Computed values

## RaCa2O3 (P-3m1)
r2SCAN meta-GGA results
magnetic moment per atom: 0.0 μB per atom

## TaTi5C5O (C2/m)
r2SCAN meta-GGA results
magnetic moment per atom: 0.0 μB per atom

## AgAsO2 (Pbca)
HSE06 hybrid DFT results
magnetic moment per atom: 0.0 μB per atom

## VMgO3 (R-3)
HSE06 hybrid DFT results
magnetic moment per atom: 0.0 μB per atom

## UTlF6 (Fm-3m)
r²SCAN+rVV10 results
remark: the magnetic order is undecided
magnetic moment per atom: 0.1 μB per atom

## hexagonal GaInO3 (P63/mmc)
HSE06+D3 results
magnetic moment per atom: 0.0 μB per atom

## Pb2K2Te3 (C2/c)
r²SCAN+rVV10 results
magnetic moment per atom: 0.0 μB per atom

## TcK2Br4Cl2 (I4/mmm)
r²SCAN+rVV10 results
magnetic moment per atom: 0.0 μB per atom